First-principles data

La2NiCoO6 [P21/c]
functional: r²SCAN+U
magnetisation μ0M: 0.30 T